La$_3$AuO$_6$ (P2/m, monoclinic)
functional: DFT-r2SCAN
second-order elastic constant C$_{44}$: 16.9 GPa
second-order elastic constant C$_{55}$: 71.7 GPa
second-order elastic constant C$_{66}$: 51.6 GPa
second-order elastic constant C$_{15}$: -12.7 GPa
second-order elastic constant C$_{25}$: -11.7 GPa
second-order elastic constant C$_{35}$: -30.8 GPa

SrAg$_3$In (Imma, orthorhombic)
functional: DFT-r2SCAN
occupation n_4d per Ag atom: 9.9
band center ε_4d − E$_F$ of occupied Ag states: -4.88 eV
occupation n_5s per In atom: 1.5
band center ε_5s − E$_F$ of occupied In states: -5.43 eV
occupation n_5p per In atom: 2.6
band center ε_5p − E$_F$ of occupied In states: -2.61 eV

C7H7N3OS (P-1)
functional: DFT-HSE06
calculated band-gap energy: 3.72 eV

Ce$_5$Ge$_3$C (Pm, monoclinic)
functional: DFT-r2SCAN
occupation n_5d per Ce atom: 2.1
occupation n_4f per Ce atom: 1.1
band center ε_4f − E$_F$ of occupied Ce states: -0.55 eV
occupation n_4s per Ge atom: 1.4
band center ε_4s − E$_F$ of occupied Ge states: -7.80 eV
occupation n_4p per Ge atom: 2.9